Simulation summary

r²SCAN predicts that an O atom (neighbours Ga at 1.86 Å (which has 4 O), Zn at 1.98 Å (2 O), Zn at 2.01 Å (5 O), In at 2.30 Å (5 O); 3.09 Å from the defect) at an O vacancy (charge +1; the missing O was bonded to 2 In, 1 Ga and 1 Zn; nearest metals Zn at 1.7 Å, Ga at 1.9 Å, In at 2.3 Å, In at 2.7 Å and Zn at 3.8 Å) in amorphous InGaZnO4 of low density (5.53 g/cm³) (remark: not checked against measurements; a learned potential made the glass; this form is never the stable one in HSE06) has an isotropic ¹⁷O hyperfine coupling of -37.9 MHz, a principal ¹⁷O hyperfine value (smallest in size) of -26.3 MHz, a principal ¹⁷O hyperfine value (middle in size) of -26.6 MHz and a principal ¹⁷O hyperfine value (largest in size) of -60.9 MHz.